We ran HSE06-D3//r2SCAN+rVV10 on Hf(OEt)4 adsorbed on amorphous SiO2 with 4.1 Si-CH3 per nm² (molecularly adsorbed at 0.34 per nm²) (remark: not checked against measurements; one small patch, and a learned potential made the glass; counts from the monomer, though the vapour can be largely dimers) and found that its energy of adsorption, negative when adsorption is favorable is -0.98 eV.

We ran rev-vdW-DF2//r2SCAN+rVV10 on HfCl4 adsorbed on Si(111), with one OH on each top Si atom (coverage 0.87 per nm², intact) (remark: not checked against measurements; an idealized termination) and found that its energy of adsorption, negative when adsorption is favorable is -0.95 eV.